First-principles data

crystal & space group & method & remark & ΔHf [eV per atom] \\
\hline
MgPb3Se3Te & Pmm2 & HSE06 hybrid DFT & doubtful: it includes the strain energy of another functional's geometry & -0.7 \\
AuNiSn4 & I-4m2 & SevenNet-l3i5 (machine-learned potential) & - & 0.0 \\
Sn₂NiCu₄Ag & Pm & DFT (PBEsol) & - & 0.0 \\
Au₄Pd₃Hf₂ & C2/m & GAM & - & -0.4 \\
PbBaBr & R-3m & rev-vdW-DF2 & - & -1.5 \\
H4PbAsCl3 & R3 & PET-MAD-S 1.6+D3(BJ) (machine-learned potential) & - & -0.6 \\
Al3N2As & R32 & rVV10 & - & -0.7 \\
Mg3IrO6 & R-3 & r2SCAN meta-GGA & - & -2.0 \\
TiMoN2 & R-3m & MACE-MPA-0 (machine-learned potential) & - & -1.0 \\
Zn₂Hg₃Te₅ & R3m & HSE06 hybrid DFT & doubtful: it includes the strain energy of another functional's geometry & -0.4 \\
Zn₂Pt₃Hf & P4/mmm & PET-MAD-S 1.6 (machine-learned potential) & doubtful: it relaxed to a cell whose proportions differ from the given one's by over 8% & -0.8 \\
Rb2SnSe2O8 & R-3m & SevenNet-l3i5 (machine-learned potential) & - & -1.2 \\
V₂CrTe₄ & C2/m & MACE-MPA-0 (machine-learned potential) & - & -0.3 \\
CoPt₂PdGe₂ & P-6m2 & DFT (PBEsol) & - & -0.3 \\
Ba2PbAl & R3m & PET-OMat-S (machine-learned potential) & - & -0.3 \\
MoPbSe₃Te & Pm & HSE06 hybrid DFT & doubtful: it includes the strain energy of another functional's geometry & -0.1 \\